Simulation summary

Crystal  Case  Theory  Remark  Result
CH<sub>2</sub>C(CH)C(CH<sub>2</sub>)O* dissociation to CH<sub>2</sub>C(C)C(CH<sub>2</sub>)O* + H* at the (10-11) surface of ruthenium  -  optB88-vdW//rev-vdW-DF2  not checked against measurements  energy of reaction with all species adsorbed separately -0.36 eV
methylated a-SiO<sub>2</sub> representing SiOCH, with surface densities of 2.8 nm⁻² for Si-CH<sub>3</sub> and 1.4 nm⁻² for OH  reaction O-H* + SiMe2(nOct)(NMe2) → O-SiMe2(nOct)* + HNMe2 (SiMe2(nOct)(NMe2) = (dimethylamino)dimethyl(octyl)silane), 2.90 nm² periodic slab model  r2SCAN+rVV10  not checked against measurements; one patch of a glass that a learned potential made; the slab may have a lower form  ΔE<sub>rxn</sub> (separated reactants → adsorbed products) -1.56 eV; ΔE, separated reactants → separated products -1.20 eV; by-product desorption energy 0.36 eV
the reaction Ir(Me-amd)(CO)* → Ir(CO)* + Me-amd* on Si-terminated IrSi(011) (axes b < a < c)  Me-amd: N,N'-dimethylacetamidinate  r2SCAN+rVV10//rev-vdW-DF2  this method puts whole depositions too far uphill  energy of reaction with all species adsorbed separately -0.09 eV
amorphous Al<sub>2</sub>O<sub>3</sub> with 7.2 OH/nm²  reaction O-H* + GaMe3 → O-GaMe2* + CH4 (GaMe3 = trimethylgallium), 1.11 nm² periodic slab model  r2SCAN+rVV10  not checked against measurements; one patch of a glass that a learned potential made; the slab has a lower form  ΔE<sub>rxn</sub> (separated reactants → adsorbed products) -2.53 eV; ΔE, separated reactants → separated products -2.35 eV; by-product desorption energy 0.18 eV
SiHN(CH<sub>3</sub>)<sub>2</sub>_ads → SiN(CH<sub>3</sub>)<sub>2</sub>_ads + H_ads on silicon-terminated NiSi<sub>2</sub>(111)  -  optB88-vdW//rev-vdW-DF2  not checked against measurements  energy of reaction with all species adsorbed separately -0.16 eV
bare copper(111)  reaction SiH3(NSi2H6) → SiH3* + NSi2H6*, 0.88 nm² periodic slab model  optB88-vdW//r2SCAN+rVV10  not checked against measurements  ΔE<sub>rxn</sub> (separated reactants → adsorbed products) -0.08 eV
β-Si3N4(0001) with 6.0 OH and 6.0 NH per nm², carrying the product of Ru(dmbd)(CO)3 → Ru(dmbd)(CO)2* + CO  reaction Ru(dmbd)(CO)2* + H2 → RuH(CO)2(dmbd·H)*, 1.50 nm² periodic slab model  r2SCAN+rVV10  not checked against measurements; the slab has a lower form  energy change from isolated reactants to adsorbed products, surface annealed -0.63 eV
bare molybdenum(110)  reaction MoCl5 → MoCl5* (between the inhibitors) at a full inhibitor layer of butanethiol (bound by BuSH → C4H9S* + ½ H2; 5.9 per nm²), 1.54 nm² periodic slab model  rev-vdW-DF2//r2SCAN+rVV10  not checked against measurements; its electronic state is in doubt; the inhibitors move aside, over an unknown barrier  ΔE<sub>rxn</sub> (separated reactants → adsorbed products) -1.84 eV